First-principles data

crystal & case & theory & remark & harmonic vibrational wavenumber ν̃ [1/cm] & harmonic wavenumber with deuterium substituted for hydrogen [1/cm] \\
\hline
α-cristobalite SiO2(101) with 4.9 single silanols per nm² & band of the Si-O stretch of O bonded to Hf and Si (mixed with the symmetric Hf-O stretch of O bonded to Hf and Si; the higher in wavenumber of 2 such; one mode per cell) at the reacting site after the step Hf-O-H* + SiH3(NiPr2) → Hf-O-SiH3* + HNiPr2 (earlier: HfCl4 binds at O-H and loses Cl as HCl, then H2O replaces the grafted group's Cl with OH, releasing HCl (three times)), 1.6 nm² cell & r2SCAN+rVV10 & such values missed their lab check in r2SCAN+rVV10; the product may have lower forms & 1075 & 1071 \\